DFT results

At the r2SCAN+rVV10 level, monoclinic Tm2OS2 (space group P2_1/c) shows a calculated density of 7.67 g/cm^3 and an energy relative to the most stable decomposition products of 6 meV per atom.
According to r2SCAN+rVV10, K3NaZn12O14 (space group Pm) has a calculated density of 4.94 g/cm^3, an energy relative to the most stable decomposition products of 58 meV per atom and a cohesive energy of 3.71 eV/atom.
According to r²SCAN, hexagonal AcAg35 (space group P-6m2) has a calculated density of 10.24 g/cm^3, an energy relative to the most stable decomposition products of 55 meV per atom, a cohesive energy of 2.86 eV/atom and a DOS at EF of 0.30 per eV per atom.
At the r2SCAN+rVV10 level, In4SiTe4 (space group Pa-3) shows a calculated density of 5.76 g/cm^3, an energy relative to the most stable decomposition products of 88 meV per atom and a cohesive energy of 3.13 eV/atom.
According to r2SCAN+rVV10, orthorhombic Be2SnGeP4 (space group P222_1) has a calculated density of 3.73 g/cm^3, an energy relative to the most stable decomposition products of 16 meV per atom and a cohesive energy of 3.99 eV/atom.
According to r2SCAN+rVV10, rhombohedral CrZr6Cl12 (space group R-3) has a calculated density of 3.67 g/cm^3, an energy relative to the most stable decomposition products of 78 meV per atom and a cohesive energy of 4.77 eV/atom.
According to r²SCAN, monoclinic NiIr3O6 (space group P2/m) has a calculated density of 11.07 g/cm^3, an energy relative to the most stable decomposition products of 147 meV per atom, a cohesive energy of 5.10 eV/atom and a DOS at EF of 0.29 per eV per atom.
According to r²SCAN, tetragonal TiSnO3 has a calculated density of 5.37 g/cm^3 and a cohesive energy of 5.76 eV/atom.
According to r²SCAN, hexagonal Ti2Mo4ZnGeC4 (space group P-6m2) has a calculated density of 7.65 g/cm^3, an energy relative to the most stable decomposition products of 52 meV per atom, a cohesive energy of 6.05 eV/atom and a DOS at EF of 0.53 per eV per atom.
According to r²SCAN, rhombohedral RbSc(CO3)2 (space group R-3) has a calculated density of 3.07 g/cm^3, an energy relative to the most stable decomposition products of -99 meV per atom and a cohesive energy of 5.97 eV/atom.
According to r²SCAN, monoclinic Zr2Tc2C3 (space group C2/m) has a calculated density of 7.70 g/cm^3, an energy relative to the most stable decomposition products of 19 meV per atom, a cohesive energy of 7.27 eV/atom and a DOS at EF of 0.26 per eV per atom.
According to rev-vdW-DF2, orthorhombic CaIrGe2 (space group Cmcm) has a calculated density of 8.29 g/cm^3, an energy relative to the most stable decomposition products of 24 meV per atom and a DOS at EF of 0.46 per eV per atom.